Computed values

Compound, Method, Remark, Result
200 nm grain size Cu–0.07% Zr with Σ5(310) CSL boundaries, "PBE activation and segregation energies in a Korhonen-type stress, solute and void model", -, base-10 logarithm of the lifetime in hours 6.40
"WS2, doped with 10^19.3 cm⁻³ P and 10^16.6 cm⁻³ O, grown at 1100 °C with anion share 0.55 and 10^−4 bar of hydrogen, annealed at 600 °C", r2SCAN, "hydrogen from H2 or its compound with the anion, whichever gives it the lower chemical potential; in holes, at the solubility limit", base-10 logarithm of the doping limit per cm³ 18.65